DFT results

Formula; Space group; Method; Other spins edge below the valence band top [eV]; Other spins edge above the conduction band bottom [eV]
Rb2UP2O8; No. 147; r2SCAN+U; 1.99; 0.77
NpTlRbF6; No. 163; r2SCAN+U; 1.35; 0.24